Computed values

gallium zinc oxide (amorphous, 1 Ga per 5 Zn), H atom (neighbours Ga at 1.60 Å (which has 3 O), Zn at 2.14 Å (4 O), Zn at 2.25 Å (3 O); nearest O at 2.59 and 2.68 Å) at an O vacancy holding one H (charge 0; as H on metal; the missing O was bonded to 1 Ga and 3 Zn; nearest metals Ga at 1.7 Å, Zn at 2.2 Å, Zn at 2.3 Å, Zn at 2.7 Å and Zn at 3.3 Å)
functional: HSE06 on r2SCAN geometries
remark: not checked against measurements; a learned potential made the glass; it may ionize in a larger cell; this form is never the stable one in HSE06
A$_{iso}$(¹H): 6.9 MHz
principal value of A(¹H) with the smallest magnitude: 6.0 MHz
middle eigenvalue of the ¹H hyperfine matrix (ordered by magnitude): 6.3 MHz
largest-magnitude principal value of the ¹H hyperfine tensor: 8.6 MHz

amorphous-phase InGaZnO$_4$, H atom (neighbours In at 1.81 Å (which has 4 O), In at 1.98 Å (3 O); nearest O at 2.94 and 3.11 Å) at an O vacancy holding one H (charge 0; as H on metal; the missing O was bonded to 2 In and 1 Zn; nearest metals In at 1.9 Å, In at 2.2 Å, Zn at 2.4 Å, Ga at 3.4 Å and Ga at 3.6 Å)
functional: HSE06 on r2SCAN geometries
remark: not checked against measurements; a learned potential made the glass; it may ionize in a larger cell; this form is never the stable one in HSE06
A$_{iso}$(¹H): 30.1 MHz
principal value of A(¹H) with the smallest magnitude: 21.0 MHz
middle eigenvalue of the ¹H hyperfine matrix (ordered by magnitude): 21.8 MHz
largest-magnitude principal value of the ¹H hyperfine tensor: 47.4 MHz

amorphous multicomponent oxide with In, Ga and Zn cations in a mole ratio of 2:1:2, H that isn't a hydroxyl's at an O vacancy holding one H (charge 0; with one electron trapped on metals)
functional: HSE06 on r2SCAN geometries
remark: not checked against measurements; a learned potential made the glass; such forms are almost never the stable ones; most sites may ionize in a larger cell
average isotropic ¹H hyperfine coupling constant over 5 sites: 53 MHz
lowest ¹H Fermi contact hyperfine coupling among 5 sites: -2 MHz
highest isotropic hyperfine constant a$_{iso}$ of ¹H across 5 sites: 101 MHz
SD (1σ) of ¹H a$_{iso}$ over 5 sites: 43 MHz

amorphous multicomponent oxide with In, Ga and Zn cations in a mole ratio of 3:2:1, H atom (no metal; nearest O at 2.77 and 2.83 Å; H at 0.766 Å) at an O vacancy holding two H (charge +1; as H2; the missing O was bonded to 2 In, 1 Ga and 1 Zn; nearest metals Ga at 2.0 Å, Zn at 2.6 Å, In at 2.8 Å, In at 3.1 Å and In at 3.6 Å)
functional: r2SCAN
remark: not checked against measurements; a learned potential made the glass; it may ionize in a larger cell; this form is never the stable one in HSE06
A$_{iso}$(¹H): -28.1 MHz
principal value of A(¹H) with the smallest magnitude: -1.1 MHz
middle eigenvalue of the ¹H hyperfine matrix (ordered by magnitude): -41.4 MHz
largest-magnitude principal value of the ¹H hyperfine tensor: -41.8 MHz

gallium zinc oxide (amorphous, 1 Ga per 1 Zn), H atom (neighbours Ga at 1.70 Å (which has 3 O), Zn at 1.70 Å (3 O); nearest O at 2.61 and 2.76 Å) at an O vacancy holding one H (charge 0; as H on metal; the missing O was bonded to 2 Ga and 2 Zn; nearest metals Zn at 1.9 Å, Ga at 2.1 Å, Ga at 2.1 Å, Zn at 2.3 Å and Zn at 3.2 Å)
functional: LAK on r2SCAN geometries
remark: not checked against measurements; a learned potential made the glass; this form is never the stable one in HSE06
A$_{iso}$(¹H): 28.6 MHz
principal value of A(¹H) with the smallest magnitude: 26.1 MHz
middle eigenvalue of the ¹H hyperfine matrix (ordered by magnitude): 26.4 MHz
largest-magnitude principal value of the ¹H hyperfine tensor: 33.2 MHz

gallium zinc oxide (amorphous, 5 Ga per 1 Zn), H atom (neighbours Zn at 1.93 Å (which has 4 O), Ga at 2.16 Å (4 O); nearest O at 2.29 and 2.40 Å) with the most spin in its sphere at interstitial H (charge 0; as H on metal; nearest metals Zn at 1.9 Å, Ga at 2.2 Å, Ga at 2.8 Å, Ga at 2.9 Å and Ga at 3.0 Å)
functional: r2SCAN
remark: a learned potential made the glass; this form is never the stable one in HSE06
A$_{iso}$(¹H): 1174 MHz
principal value of A(¹H) with the smallest magnitude: 1170 MHz
middle eigenvalue of the ¹H hyperfine matrix (ordered by magnitude): 1174 MHz
largest-magnitude principal value of the ¹H hyperfine tensor: 1180 MHz

amorphous-phase Ga$_2$O$_3$, H atom (neighbours Ga at 1.75 Å (which has 4 O); nearest O at 2.03 and 2.21 Å) at interstitial H (charge 0; as H on metal; nearest metals Ga at 1.8 Å, Ga at 2.2 Å, Ga at 2.6 Å, Ga at 2.8 Å and Ga at 3.4 Å)
functional: HSE06 on r2SCAN geometries
remark: a learned potential made the glass; this form is never the stable one in HSE06
A$_{iso}$(¹H): 929 MHz
principal value of A(¹H) with the smallest magnitude: 921 MHz
middle eigenvalue of the ¹H hyperfine matrix (ordered by magnitude): 929 MHz
largest-magnitude principal value of the ¹H hyperfine tensor: 938 MHz

amorphous multicomponent oxide with In, Ga and Zn cations in a mole ratio of 1:1:2, H atom (neighbours Ga at 1.61 Å (which has 3 O); nearest O at 2.63 and 2.90 Å) at an O vacancy holding one H (charge 0; as H on metal; the missing O was bonded to 1 In, 1 Ga and 2 Zn; nearest metals Ga at 1.8 Å, Zn at 2.3 Å, In at 2.5 Å, Zn at 2.5 Å and Ga at 3.4 Å)
functional: LAK on r2SCAN geometries
remark: not checked against measurements; a learned potential made the glass; this form is never the stable one in HSE06
A$_{iso}$(¹H): 36.9 MHz
principal value of A(¹H) with the smallest magnitude: 29.5 MHz
middle eigenvalue of the ¹H hyperfine matrix (ordered by magnitude): 30.1 MHz
largest-magnitude principal value of the ¹H hyperfine tensor: 51.1 MHz

gallium zinc oxide (amorphous, 1 Ga per 2 Zn), H atom (neighbours Ga at 1.69 Å (which has 3 O), Zn at 1.75 Å (3 O); nearest O at 2.65 and 2.75 Å) at an O vacancy holding one H (charge 0; as H on metal; the missing O was bonded to 1 Ga and 2 Zn; nearest metals Ga at 1.8 Å, Zn at 1.9 Å, Zn at 2.1 Å, Zn at 3.0 Å and Ga at 3.4 Å)
functional: r2SCAN
remark: not checked against measurements; a learned potential made the glass; this form is never the stable one in HSE06
A$_{iso}$(¹H): -0.5 MHz
principal value of A(¹H) with the smallest magnitude: -1.1 MHz
middle eigenvalue of the ¹H hyperfine matrix (ordered by magnitude): 1.1 MHz
largest-magnitude principal value of the ¹H hyperfine tensor: -1.6 MHz

amorphous multicomponent oxide with In, Ga and Zn cations in a mole ratio of 1:4:1, H atom (neighbours Ga at 1.83 Å (which has 4 O); nearest O at 2.64 and 2.74 Å; H at 0.908 Å) at an O vacancy holding two H (charge +1; as H2; the missing O was bonded to 1 In and 2 Ga; nearest metals Ga at 2.1 Å, In at 2.5 Å, Ga at 2.6 Å, Ga at 2.9 Å and Ga at 3.4 Å)
functional: HSE06 on r2SCAN geometries
remark: not checked against measurements; a learned potential made the glass; this form is never the stable one in HSE06
A$_{iso}$(¹H): 120 MHz
principal value of A(¹H) with the smallest magnitude: 99.0 MHz
middle eigenvalue of the ¹H hyperfine matrix (ordered by magnitude): 100 MHz
largest-magnitude principal value of the ¹H hyperfine tensor: 160 MHz

indium zinc oxide (amorphous, 1 In per 3 Zn), H that isn't a hydroxyl's at interstitial H (charge 0; with a neutral H atom or a hole on O)
functional: r2SCAN
remark: a learned potential made the glass; such forms are almost never the stable ones; some sites aren't minima in HSE06; most sites ionize in HSE06
average isotropic ¹H hyperfine coupling constant over 11 sites: 745 MHz
lowest ¹H Fermi contact hyperfine coupling among 11 sites: 311 MHz
highest isotropic hyperfine constant a$_{iso}$ of ¹H across 11 sites: 1071 MHz
SD (1σ) of ¹H a$_{iso}$ over 11 sites: 186 MHz

amorphous multicomponent oxide with In, Ga and Zn cations in a mole ratio of 1:3:6, H atom (neighbours Ga at 1.59 Å (which has 3 O), Zn at 1.72 Å (4 O); nearest O at 2.29 and 2.48 Å) at an O vacancy holding one H (charge 0; as H on metal; the missing O was bonded to 1 Ga and 3 Zn; nearest metals Zn at 1.6 Å, Zn at 1.7 Å, Zn at 1.8 Å, Zn at 3.5 Å and Zn at 3.5 Å)
functional: HSE06 on r2SCAN geometries
remark: not checked against measurements; a learned potential made the glass; this form is never the stable one in HSE06
A$_{iso}$(¹H): 13.2 MHz
principal value of A(¹H) with the smallest magnitude: 11.8 MHz
middle eigenvalue of the ¹H hyperfine matrix (ordered by magnitude): 12.0 MHz
largest-magnitude principal value of the ¹H hyperfine tensor: 15.9 MHz

amorphous multicomponent oxide with In, Ga and Zn cations in a mole ratio of 1:1:4, H atom (neighbours Zn at 1.64 Å (which has 3 O), Zn at 1.73 Å (4 O); nearest O at 2.68 and 2.73 Å) at an O vacancy holding one H (charge 0; as H on metal; the missing O was bonded to 4 Zn; nearest metals Zn at 1.5 Å, Zn at 2.3 Å, Zn at 2.9 Å, Zn at 3.1 Å and Zn at 3.2 Å)
functional: r2SCAN
remark: not checked against measurements; a learned potential made the glass; it may ionize in a larger cell; this form is never the stable one in HSE06
A$_{iso}$(¹H): 21.8 MHz
principal value of A(¹H) with the smallest magnitude: 20.2 MHz
middle eigenvalue of the ¹H hyperfine matrix (ordered by magnitude): 20.6 MHz
largest-magnitude principal value of the ¹H hyperfine tensor: 24.6 MHz